{"compound": "C6H18CaN2O7", "space_group": "C2/c", "method": "r²SCAN+rVV10", "ΔHf [eV/atom]": -0.81}
{"compound": "Fr2TcBr6", "space_group": "Fm-3m", "method": "r²SCAN+rVV10", "Tc 4d orbital occupancy per atom": 5.3, "centre of gravity of the occupied Tc 4d states with respect to the top of the valence band [eV]": -2.51, "Br 4p orbital occupancy per atom": 5.4, "centre of gravity of the occupied Br 4p states with respect to the top of the valence band [eV]": -1.46}
{"compound": "Pd3Zn4", "space_group": "Immm", "method": "DFT (r2SCAN)", "L*": 82, "CIELAB a* (+ red, − green)": 0.00, "b*": 6, "CIELAB chroma": 6}
{"compound": "Co3AuAl4", "space_group": "P4/mmm", "method": "DFT (r2SCAN)", "small-sphere absorption in water over the 400–700 nm range [μm²/μm³]": 15, "small-sphere absorption in water over the 700–1350 nm range [μm²/μm³]": 11}
{"compound": "PtGe2Te2S2", "space_group": "C2/m", "method": "r²SCAN+rVV10", "ΔHf [eV/atom]": -0.29}
{"compound": "La2RhGe2", "space_group": "C2/m", "method": "DFT (r2SCAN)", "ε″ (interband, 3 eV)": 12, "ε″ (interband, 5 eV)": 8.8}
{"compound": "FeRuO4", "space_group": "I41md", "method": "r²SCAN+U", "m*_DOS (electrons) [m_0]": 8.3, "conduction band effective density of states Nc at 300 K [per cm³]": 6e+20, "splitting between the lowest CB and the next like-spin CB [eV]": 0.24, "hole effective mass mp* [m_0]": 1.6, "mdh* [m_0]": 1.6, "valence band effective density of states Nv at 300 K [per cm³]": 5.1e+19}
{"compound": "MnNiSi2", "space_group": "P21", "method": "DFT (r2SCAN)", "elastic stiffness C44 [GPa]": 112, "elastic stiffness C55 [GPa]": 112, "elastic stiffness C66 [GPa]": 110, "elastic stiffness C15 [GPa]": 5.4, "elastic stiffness C25 [GPa]": -13.5, "elastic stiffness C35 [GPa]": -0.2}